Calculated properties

[HISS] vacant O site in amorphous In–Zn oxide (In:Zn = 1:1) (remark: a learned potential made the glass; not checked against measurements): standard deviation across samples of the long-range diffusion barrier starting from the lowest-energy site, charge +2 = 0.15 eV
[r2SCAN] amorphous In-Ga-Zn oxide (In:Ga:Zn = 4:1:1), O atom (bonded to 4 In; 2.88 Å from the defect) at an O vacancy holding one H (charge +1; as H on metal; the missing O was bonded to 3 In and 1 Zn; nearest metals Zn at 1.9 Å, In at 2.1 Å, In at 2.2 Å, In at 2.4 Å and In at 3.6 Å) (remark: not checked against measurements; a learned potential made the glass; without the cell's charged background, about 0.2 eV higher per unit of positive charge; with the core hole its sign may differ): O 1s BE shift (initial state only) vs. mean O BE of the defect-free film = 0.49 eV, initial-state O 1s core-level shift (CLS) from the same atom's binding energy in the pristine structure = 0.12 eV
[PBEsol + Landauer transport] C at the Σ7 (21-30)[0001] STGB of Ru (hcp), interstitial, 1.64 solute atoms per nm² (remark: the same calculation in r2SCAN missed its lab check on pure metals' clean boundaries; may not be converged): ΔRA relative to the clean boundary = 0.068 fΩ m², area-specific resistance = 0.647 fΩ m², electron reflection coefficient R (mean) = 48.6 %, Landauer conductance per unit cross-sectional area = 0.7504 ×10¹⁵ S/m²
[rev-vdW-DF2 with spin-orbit coupling] 5-layer stack of WS2 in AbA BcB CbC BcB CbC stacking, sites lettered from the bottom, anions in capitals (remark: not checked against measurements): valence band edge E_v at the zone centre relative to the vacuum above the top surface = -5.368 eV, contribution of layer 1 from the bottom to the valence band maximum = 5 %, contribution of layer 2 from the bottom to the valence band maximum = 25 %, contribution of layer 3 from the bottom to the valence band maximum = 38 %, contribution of layer 4 from the bottom to the valence band maximum = 26 %, contribution of layer 5 from the bottom to the valence band maximum = 6 %